Computed values

Compound	Symmetry	System	Method	Remark	Defect formation energy [eV]
Ga2TeS	-	neutral S vacancy in a sheet, 48-atom cell, from the pure elements	LDA	doubtful: it includes the strain energy of another functional's geometry	3.54
monoclinic Al2 Ga4 P3 Sb3	Pm, no. 6	neutral vacant Sb site (next to 1 Al and 3 Ga), 24-atom cell, from the pure elements	PBEsol	doubtful	2.46
In8P5As2Sb	Amm2	neutral H interstitial, 32-atom cell, from the pure elements	PBEsol	doubtful	0.97
tetragonal Ag12 Ga1 Zn3	P4/mmm, no. 123	neutral vacant Ag site (site 5 of 5), 32-atom cell, from the pure elements	PBEsol	-	0.69
trigonal Au3 Ga6 Sr2	P31m, no. 157	neutral vacant Sr site, 33-atom cell, from the pure elements	PBEsol	-	3.16
monoclinic C3 Ge1 Si1	Cm, no. 8	neutral antisite Ge on the Si sublattice, 50-atom cell, from the pure elements	HSE06	doubtful: it includes the strain energy of another functional's geometry	1.40
monoclinic N6 Ti1 V1 W4	Pm, no. 6	neutral vacant N site (site 1 of 6), 24-atom cell, from the pure elements	PBEsol	-	1.74
tetragonal ordered Hf0.5Ti0.5N	I4_1/amd, no. 141	neutral vacant Ti site, 32-atom cell, from the pure elements	r²SCAN	-	2.21
cubic Au1 Cr4 In1 S8	F-43m, no. 216	neutral antisite Au on the Cr sublattice, 28-atom cell, from the pure elements	PET-OMat-S (machine-learned potential)	-	2.77
trigonal Ag1 Cs1 F6 Zr1	P312, no. 149	neutral vacant Cs site, 54-atom cell, from the pure elements	r²SCAN	-	5.86
orthorhombic Al12 Fe1 Mn1	Amm2, no. 38	neutral vacant Al site (next to 9 Al, 1 Fe and 1 Mn), 28-atom cell, from the pure elements	PBEsol	-	1.54
tetragonal Hf1 Mg1 Zr6	P4/mmm, no. 123	neutral antisite Mg on the Zr sublattice (next to 4 Hf and 8 Zr), 32-atom cell, from the pure elements	PBEsol	-	0.28
cubic ordered W0.875Mo0.125	Im-3m, no. 229	neutral vacant W site (next to 2 Mo and 6 W), 32-atom cell, Mo-rich	BEEF-vdW	doubtful: it includes the strain energy of another functional's geometry	3.33
rhombohedral C2 Hf3 N3 Ti2	R-3m, no. 166	neutral antisite Ti on the Hf sublattice (next to 6 C), 40-atom cell, from the pure elements	r2SCAN+rVV10	-	0.19
GaAlAsSb	R3m	neutral Sb interstitial, 32-atom cell, from the pure elements	vdW-DF3-opt2	doubtful: it includes the strain energy of another functional's geometry	2.94
TaVFe4	F-43m	neutral Ta vacancy, 24-atom cell, from the pure elements	r2SCAN+rVV10	doubtful	2.89
tetragonal Al6 Au1 Ba1	P4/mmm, no. 123	neutral vacant Al site (9-fold site), 32-atom cell, from the pure elements	r²SCAN	-	1.53
rhombohedral Cr3 Ga1 Hf1 Se8	R3m, no. 160	neutral vacant Se site (next to 2 Cr and 1 Hf), 26-atom cell, from the pure elements	HSE06	doubtful: it includes the strain energy of another functional's geometry	2.57
NbW3Se4Te4	P3m1	neutral Te vacancy (site 3 of 4), 36-atom cell, from the pure elements	rev-vdW-DF2	doubtful: it includes the strain energy of another functional's geometry	1.78
InGa2Al2N5	Imm2	neutral Ga vacancy, 30-atom cell, from the pure elements	HSE06	-	7.72
monoclinic As3 Ga2 In5 Sb4	Cm, no. 8	neutral antisite Sb on the In sublattice (site 5 of 5), 42-atom cell, from the pure elements	MACE-MPA-0 (machine-learned potential)	-	0.88
rhombohedral Ca2 Mn1 Rh3	R-3m, no. 166	neutral antisite Rh on the Mn sublattice, 36-atom cell, from the pure elements	PBEsol	-	-0.38
trigonal ordered In0.25Al0.75P0.625As0.375	P3m1, no. 156	neutral vacant In site (next to 4 P), 64-atom cell, from the pure elements	MS1	doubtful: it includes the strain energy of another functional's geometry	3.72
ZrTiIr2Co2Zn2	P-4m2	neutral Ir vacancy, 32-atom cell, from the pure elements	PBEsol	-	1.84
Ga7P2As5	Cm	neutral As vacancy (site 5 of 5), 28-atom cell, from the pure elements	PBEsol	-	3.18
orthorhombic Pb3 Se3 Sn1 Te1	Amm2, no. 38	neutral antisite Pb on the Sn sublattice, 32-atom cell, from the pure elements	PBEsol	-	-0.17
triclinic Ba8 Ga2 Zn1	P-1, no. 2	neutral vacant Ga site, 33-atom cell, from the pure elements	r²SCAN	-	1.50
PtAu3Ag4	P-1	neutral Ag vacancy (next to 6 Ag, 5 Au and 1 Pt), 32-atom cell, from the pure elements	r²SCAN	-	0.67
hexagonal P4 Ru6 Zr1	P-6m2, no. 187	neutral vacant Ru site (4-fold site), 33-atom cell, from the pure elements	SOGGA	doubtful: it includes the strain energy of another functional's geometry	1.95
monoclinic Ca3 Mg1 Pd8	Cm, no. 8	neutral vacant Pd site (site 4 of 4), 36-atom cell, from the pure elements	r2SCAN+D3(BJ)-ATM	-	1.79
monoclinic Br4 Fr1 Nb1 O1	C2, no. 5	neutral vacant Fr site, 35-atom cell, from the pure elements	PBEsol	-	4.22
Mg2Pb3S4Se	C2/m	neutral Pb vacancy (next to 3 S and 3 Se), 30-atom cell, from the pure elements	HSE06	doubtful: it includes the strain energy of another functional's geometry	2.26